{"compound": "TiAl2MgO6", "space_group": "R3, no. 146", "system": "-3.6% uniaxial deformation along [0001]", "method": "evGW0@PBEsol", "computed Eg [eV]": 6.41}
{"compound": "GaHg2AgSe2S2", "space_group": "Cm, no. 8", "method": "r2SCAN", "formation energy per atom [eV atom⁻¹]": -0.36}
{"compound": "MgCd5STe5", "space_group": "P3m1, no. 156", "method": "PBEsol", "elastic-constant Debye temperature TD [K]": 164.9}
{"compound": "Ca2KRbP2", "space_group": "P4mm, no. 99", "method": "PBEsol", "elastic stiffness coefficient c13 [GPa]": 18.39, "elastic stiffness coefficient c33 [GPa]": 41.65, "elastic stiffness coefficient c44 [GPa]": 5.69, "Voigt-Reuss-Hill Poisson ratio ν_VRH": 0.306, "aggregate compressional wave velocity VP [km s⁻¹]": 4.152, "transverse elastic wave velocity in the polycrystal [km s⁻¹]": 2.196}